Simulation summary

At the PET-OMAD-S (machine-learned potential) level, Ca2Ir2Pb (Immm) shows a bulk elastic modulus of 81 GPa.
At the SevenNet-0 (machine-learned potential) level, Ni₈Sn₃ (C2/m, No. 12) shows a bulk elastic modulus of 158 GPa.
At the PET-OMAD-S (machine-learned potential) level, Si5Se5S (Cm) shows a bulk elastic modulus of 50 GPa.
According to r²SCAN, Ti₂WAl₂ (P4/mbm, No. 127) has a bulk elastic modulus of 152 GPa.
According to HSE06, Zr₂B₃ (Cmcm, No. 63) has a bulk elastic modulus of 218 GPa.
At the r²SCAN level, GaVO₄ (gallium vanadate) (Pnc2, No. 30) shows a bulk elastic modulus of 202 GPa.
At the MACE-MPA-0 (machine-learned potential) level, FePt₇Si₂ (I4/mmm, No. 139) shows a bulk elastic modulus of 215 GPa.
According to PBEsol, LaO₂ (Fm3̄m, No. 225) (remark: doubtful: the cell is unstable against strain in DFT) has a bulk elastic modulus of 125 GPa.
At the r²SCAN level, V₂Al (Fmmm, No. 69) shows a bulk elastic modulus of 167 GPa.
According to SevenNet-0 (machine-learned potential), LaPtIn₄Ga₂ (P4/mmm, No. 123) has a bulk elastic modulus of 67 GPa.
According to PBEsol, Cs₂NiTeO₆ (P3̄m1, No. 164) has a bulk elastic modulus of 36 GPa.
According to SevenNet-0 (machine-learned potential), Au₂InBi₂ (P2₁/m, No. 11) (remark: doubtful: it relaxed to a cell whose proportions differ from the given one's by over 8%) has a bulk elastic modulus of 50 GPa.
According to PET-MAD-S 1.6 (machine-learned potential), Cs2Sc2Bi2S (I4/mmm) has a bulk elastic modulus of 20 GPa.
According to PET-OMat-S (machine-learned potential), Hg₄P₆N₁₂S (I4̄3m, No. 217) has a bulk elastic modulus of 149 GPa.
According to SevenNet-l3i5 (machine-learned potential), Sc₂BiS (R3̄m, No. 166) has a bulk elastic modulus of 83 GPa.
At the rVV10 level, C₁₆H₂₂Br₆F₂As₂Sn (P1̄, No. 2) shows a bulk elastic modulus of 11 GPa.
At the SevenNet-l3i5 (machine-learned potential) level, BaSrCa2As2O (I4mm) shows a bulk elastic modulus of 46 GPa.
According to HSE06, Sc₉Al₃SO₂ (P3̄m1, No. 164) has a bulk elastic modulus of 100 GPa.
At the PET-MAD-S 1.6 (machine-learned potential) level, SrCu₆F₈ (R3̄, No. 148) shows a bulk elastic modulus of 78 GPa.
According to r²SCAN, PdAg (Pmmn, No. 59) has a bulk elastic modulus of 140 GPa.
According to MACE-MPA-0 (machine-learned potential), CaY₂TiP₄ (P2/m, No. 10) has a bulk elastic modulus of 81 GPa.
According to SevenNet-0 (machine-learned potential), PtAg5 (C2/m) has a bulk elastic modulus of 107 GPa.
At the PET-OMAD-S (machine-learned potential) level, NbMo6 (Fmmm) shows a bulk elastic modulus of 242 GPa.
According to PET-OMat-S (machine-learned potential), Nb₃HfSi₂Sn₂ (P6̄m2, No. 187) has a bulk elastic modulus of 127 GPa.
According to PBEsol, SrCd₂Sn₂ (P2₁/m, No. 11) (on the lattice of SrZn2Sn2) has a bulk elastic modulus of 91 GPa.
According to PET-OMat-S (machine-learned potential), CoRuNi₂Si₄ (P4mm, No. 99) has a bulk elastic modulus of 192 GPa.
At the MACE-MPA-0 (machine-learned potential) level, MnAu₆Zn (C2/m, No. 12) shows a bulk elastic modulus of 124 GPa.
According to PET-MAD-S 1.6 (machine-learned potential), Ta₆C₃N (R3, No. 146) has a bulk elastic modulus of 235 GPa.
According to r²SCAN, PdPt₅B₂ (Immm, No. 71) (on the lattice of PdNi5B2) has a bulk elastic modulus of 831 GPa.
At the r²SCAN level, YLa₃O₆ (R3̄, No. 148) shows a bulk elastic modulus of 97 GPa.
At the MACE-MPA-0 (machine-learned potential) level, Ni₅Au₂Sb (I4/mmm, No. 139) shows a bulk elastic modulus of 158 GPa.
At the r²SCAN level, Mn₄CuC₂As (P6̄m2, No. 187) shows a bulk elastic modulus of 136 GPa.